## C4GeSi4Sn [Cm], -1.2% biaxial strain parallel to (010)
r2SCAN meta-GGA results
longest Ge–neighbour distance in the first coordination sphere: 2.292 Å
strain component in the direction normal to (010): 0.979 %

## GeSi3Ti4 [P2/m], under uniaxial strain of +3% in the [100] direction
r2SCAN meta-GGA results
longest Ge–neighbour distance in the first coordination sphere: 3.042 Å
average strain perpendicular to the loading direction: -0.715 %